DFT results

[r2SCAN] amorphous 1:4:1 indium-gallium-zinc oxide, Ga atom (bonded to 4 O; 2.75 Å from the defect) at interstitial H (charge -1; as a hydroxyl; nearest metals Ga at 2.2 Å, Ga at 2.7 Å, Ga at 2.7 Å, Ga at 2.8 Å and In at 3.0 Å) (remark: such values missed their lab check; a learned potential made the glass; metals trap two of the electrons, and in HSE06 such forms are almost never as stable as charge +1; includes a lasting rearrangement of the glass): quadrupole coupling C_Q of ⁷¹Ga = -16.9 MHz, field-gradient asymmetry η = 0.37
[r2SCAN] amorphous gallium zinc oxide with an atomic Ga:Zn ratio of 2:1, Ga atom (bonded to 4 O; 3.99 Å from the defect) at an O vacancy (charge 0; the missing O was bonded to 2 Ga and 1 Zn; nearest metals Ga at 1.5 Å, Ga at 1.6 Å, Zn at 3.3 Å, Ga at 3.3 Å and Ga at 3.5 Å) (remark: such values missed their lab check; a learned potential made the glass): quadrupole coupling C_Q of ⁷¹Ga = 19.7 MHz, field-gradient asymmetry η = 0.76
[HSE06 on r²SCAN geometries] amorphous Ga-Zn oxide (Ga:Zn = 5:1), Ga atom (bonded to 4 O; 3.97 Å from the defect) at interstitial H (charge -1; as H on metal; nearest metals Ga at 1.6 Å, Ga at 2.7 Å, Ga at 3.2 Å, Ga at 3.2 Å and Zn at 3.4 Å) (remark: such values missed their lab check; a learned potential made the glass; usually not the lowest form at this charge; includes a lasting rearrangement of the glass; the sign means little, as η is near 1): quadrupole coupling C_Q of ⁷¹Ga = 14.4 MHz
[LAK on r²SCAN geometries] amorphous indium gallium oxide with an atomic In:Ga ratio of 1:2, Ga atom (bonded to 5 O; 3.35 Å from the defect) at an O vacancy (charge +2; the missing O was bonded to 1 In and 2 Ga; nearest metals Ga at 2.1 Å, Ga at 2.2 Å, In at 2.9 Å, In at 3.3 Å and Ga at 3.4 Å) (remark: such values missed their lab check; a learned potential made the glass): quadrupole coupling C_Q of ⁷¹Ga = -29.1 MHz